Formula  Space group  Case  Theory  Remark  Result
tetragonal KNaCdSnS₄  I4̄  -  r²SCAN  -  mean electron mass 0.31 m_e
tetragonal NbMoGa₆ intermetallic  P4/mmm  -  MACE-MPA-0 (machine-learned potential)  -  lowest optical phonon at the zone centre (negative if imaginary) 78.13 cm⁻¹
monoclinic LaBiO₂Te  P2₁/m  -  GGA-PBEsol  -  median energy of the optical transitions 4.007 eV
tetragonal MoCu₂ intermetallic  I4/mmm  -  GGA-PBEsol  -  density of states within about 0.2 eV of the Fermi level 0.635 states/eV per atom; mean Fermi velocity 5.332 10⁵ m/s; shear modulus (Hill average) 70.42 GPa; Young's modulus (Hill average) 189.6 GPa; Poisson's ratio (Hill average) 0.346; longitudinal speed of sound in a polycrystal 5.538 km/s
monoclinic chromium iridium telluride (CrIr₂Te₄)  C2/m  -  PET-OMat-S (machine-learned potential)  without LO-TO splitting  top optical phonon 206 cm-1
gamma-tellurium dioxide  -  [010], [100] shear strain component = +4.5%  TM  -  hole mass (harmonic mean over directions) 3.537 m_e
Fr2AgCl6  Fm-3m  -  r²SCAN  -  volume 31.4 Å³/atom
cubic SrCu₃Ge₄O₁₂  Im3̄  -1% (001) biaxial strain  r²SCAN  -  volume 9.5 Å³/atom